Calculations on the gas-phase reaction SnCl3(OH) → SnCl2(OH) + Cl with r2SCAN-D4//PBE0-D3(BJ) yield a bond-breaking enthalpy at 298 K of 343.5 kJ/mol. Calculations on the gas-phase reaction AlH2(NEt2) → AlH(NEt2) + H with r2SCAN-D4//PBE0-D3(BJ) (remark: not checked against measurements) yield a bond-breaking enthalpy at 298 K of 339.5 kJ/mol. Calculations on the gas-phase reaction AlCl2(SMe) → AlCl2 + SMe with PBE0-D3(BJ) (remark: not checked against measurements) yield a bond-breaking enthalpy at 298 K of 353.7 kJ/mol and a ΔS_rxn at 298 K and 1 bar of 158 J/(mol K). With CCSD(T)//PBE0-D3(BJ), we obtain for the gas-phase reaction AlH3(NCMe) → AlH3 + MeCN (NCMe: acetonitrile) a bond-breaking enthalpy at 298 K of 83.9 kJ/mol. Calculations on the gas-phase reaction ZnMeCl → ZnCl + Me with r2SCAN-D4//PBE0-D3(BJ) (remark: the same calculation in ωB97M-V missed its lab check) yield a bond-breaking enthalpy at 298 K of 295.5 kJ/mol. Calculations on the gas-phase reaction PMe2(hmds) → PMe2 + hmds (hmds: bis(trimethylsilyl)amido) with ωB97M-V//PBE0-D3(BJ) (remark: not checked against measurements) yield a bond-breaking enthalpy at 298 K of 345.7 kJ/mol, a reaction free energy at 298 K and 1 bar of 281 kJ/mol, a reaction free energy at 500 K and 1 bar of 236 kJ/mol and a reaction free energy at 700 K and 1 bar of 193 kJ/mol. With ωB97M-V//PBE0-D3(BJ), we obtain for the gas-phase reaction WCl5(C2H4) → WCl5 + C2H4 (remark: this method missed its lab check; spin-orbit coupling is treated only roughly) a bond-breaking enthalpy at 298 K of 30.1 kJ/mol, a reaction free energy at 298 K and 1 bar of -17 kJ/mol, a reaction free energy at 500 K and 1 bar of -48 kJ/mol and a reaction free energy at 700 K and 1 bar of -77 kJ/mol. Calculations on the gas-phase reaction TaH → Ta + H with ωB97M(2)//PBE0-D3(BJ) (remark: not checked against measurements; spin-orbit coupling is treated only roughly; a ground state's spin is unsure) yield a bond-breaking enthalpy at 298 K of 221.4 kJ/mol. Calculations on the gas-phase reaction WF5(NMe2) → WF5 + NMe2 with CCSD(T)//PBE0-D3(BJ) (remark: not checked against measurements) yield a bond-breaking enthalpy at 298 K of 316.2 kJ/mol. With PBE0-D3(BJ), we obtain for the gas-phase reaction Mo(NtBu)2(OtBu)2 → Mo(NtBu)2(OtBu) + OtBu (remark: not checked against measurements) a bond-breaking enthalpy at 298 K of 385.9 kJ/mol and a ΔS_rxn at 298 K and 1 bar of 232 J/(mol K). With ωB97M(2)//PBE0-D3(BJ), we obtain for the gas-phase reaction Rh(C5Me5)(cod) → Rh(cod) + C5Me5 (cod: 1,5-cyclooctadiene) (remark: not checked against measurements; far from the other functionals) a bond-breaking enthalpy at 298 K of 439.8 kJ/mol. With ωB97M-V//PBE0-D3(BJ), we obtain for the gas-phase reaction Fe(C4H6)(CO)3 → Fe(CO)3 + butadiene (C4H6: butadiene) (remark: not checked against measurements; unsure, as CCSD(T) disagrees) a bond-breaking enthalpy at 298 K of 230.8 kJ/mol, a reaction free energy at 298 K and 1 bar of 164 kJ/mol, a reaction free energy at 500 K and 1 bar of 119 kJ/mol and a reaction free energy at 700 K and 1 bar of 74 kJ/mol.